First-principles data

crystal; space group; functional; remark; highest optical phonon frequency at Γ [1/cm]
orthorhombic AlGa2NSb2; Imm2, orthorhombic; HSE06; without LO-TO splitting; 558